Simulation summary

r2SCAN run on PbUSiO6·H2O [P21/c] finished: cell volume per atom = 13 Å^3/atom
r2SCAN run on Rh2ZnIn [Fm-3m] finished: unscreened Drude plasma energy = 5.64 eV, lowest bulk plasmon energy = 12.99 eV, solar absorptance of an opaque sample = 43 %, visible transmittance T_vis at a film thickness of 10 nm = 25 %, average imaginary part of the interband relative permittivity (800–2500 nm) = 16
r²SCAN+rVV10 run on Na2BaPbCl6 [R3] finished: basal-plane hole effective mass = 5.3 m_e, hole effective mass along c = 12 m_e
HSE06 run on LaScTe2 [R-3m] finished: calculated band-gap energy = 0.0 eV
r²SCAN+rVV10 run on FrSbCl4 [C2/m] finished: EFG tensor eigenvalue Vzz for Fr = 8.69 ×10²¹ V/m², electric field gradient asymmetry η at the francium nucleus = 0.26, EFG tensor eigenvalue Vzz for Sb = -13.9 ×10²¹ V/m², electric field gradient asymmetry η at the antimony nucleus = 0.07, magnitude of the Sb quadrupole coupling constant = 183 MHz, highest-frequency Sb NQR line = 54.8 MHz
r²SCAN+U run on Rb2Pu3VO12 [C2/m] finished: absolute difference between majority- and minority-spin VBM energies = 0.35 eV, energy separation between the spin-up and spin-down conduction band minima = 0.68 eV
r2SCAN run on SrRu4P3 [P4/mmm] finished: σ_abs/V for a small spherical nanoparticle in water at λ = 400–700 nm = 19 μm²/μm³, σ_abs/V for a small spherical nanoparticle in water at λ = 700–1350 nm = 7.4 μm²/μm³
r2SCAN run on SrAgZn [Imm2] finished: mean net atomic charge of Sr from Bader analysis = 1.34 e, mean net atomic charge of Ag from Bader analysis = -0.89 e, mean net atomic charge of Zn from Bader analysis = -0.45 e
r²SCAN+U run on Eu2Cu(SO4)2(TeO3)2 [P-1] finished: EFG tensor eigenvalue Vzz for Cu = -18.2 ×10²¹ V/m², electric field gradient asymmetry η at the copper nucleus = 0.25, magnitude of the Cu quadrupole coupling constant = 96.9 MHz, highest-frequency Cu NQR line = 48.9 MHz, EFG tensor eigenvalue Vzz for Te = -48.0 ×10²¹ V/m², electric field gradient asymmetry η at the tellurium nucleus = 0.19
r2SCAN run on BaLa3Ir [C2/m] finished: C46 = -1.5 GPa
r²SCAN+rVV10 shifted to the HSE06 gap run on InBr3 [C2/m] finished: energy at which direct absorption first reaches 1 per micrometre = 3.86 eV, calculated absorption onset energy minus bandgap = 0.18 eV, energy at which direct absorption first reaches 10 per micrometre = 4.27 eV, α_dir(589 nm) = 0.00 per μm, ideal solar cell efficiency for a 0.5 μm thick absorber with direct absorption only = 0.2 %
r2SCAN run on La2Pd5Ga [I4mm] finished: unscreened Drude plasma energy = 2.83 eV, minimum principal-axis bare plasma energy ħω_p,min = 2.37 eV, lowest bulk plasmon energy = 11.51 eV, plasmonic FOM (−Re ε/Im ε) at 633 nm = 0.05, solar absorptance of an opaque sample = 46 %, visible transmittance T_vis at a film thickness of 10 nm = 33 %